First-principles data

| formula | symmetry | case | method | remark | K<sub>0</sub> [GPa] |
|---|---|---|---|---|---|
| tetragonal ScPt<sub>5</sub>Sb | P4/mmm, tetragonal | - | DFT (PBEsol) | - | 200 |
| rhombohedral Li<sub>2</sub>SiTeO<sub>6</sub> | R3, rhombohedral | - | DFT (PBEsol) | - | 92 |
| orthorhombic In<sub>3</sub>P<sub>2</sub>As | Immm, orthorhombic | - | GFN1-xTB (tight binding) | - | 97 |
| tetragonal RbAgC<sub>2</sub> | P4<sub>2</sub>/mmc, tetragonal | - | SevenNet-0 (machine-learned potential) | - | 26 |
| Pt4Co2PdNi | Amm2 | - | EAM (force field) | - | 216 |
| Nb2Pb | I4/mmm | - | r2SCAN meta-GGA | - | 149 |
| Pb3Nb2HfO9 | P-3m1 | - | DFT (PBEsol) | - | 186 |
| AlCrNi2C | P4/mmm | - | PET-OMat-S (machine-learned potential) | - | 196 |
| NaScSSe | R3m | - | SevenNet-0 (machine-learned potential) | - | 47 |
| rhombohedral YNiAl<sub>4</sub>Ga<sub>2</sub> | R-3m, rhombohedral | - | PET-OMat-S (machine-learned potential) | - | 75 |
| Pb7SnSe8 | Fm-3m | on the lattice of Pb7SnS8 | DFT (PBEsol) | - | 83 |
| hexagonal ZrS | P6<sub>3</sub>/mmc, hexagonal | - | GFN1-xTB (tight binding) | doubtful: it relaxed to a cell whose proportions differ from the given one's by over 8% | 52 |
| NaRhS2 | R3m | - | BEEF-vdW | - | 69 |
| tetragonal Cd<sub>2</sub>ScPd<sub>3</sub> | P4/mmm, tetragonal | - | r2SCAN meta-GGA | - | 124 |
| rhombohedral Cs<sub>3</sub>K<sub>2</sub>AuAs<sub>2</sub> | R-3m, rhombohedral | - | PET-OMat-S (machine-learned potential) | - | 16 |
| tetragonal Ca<sub>5</sub>Ag<sub>4</sub>Al | P4/mmm, tetragonal | - | DFT (PBEsol) | - | 42 |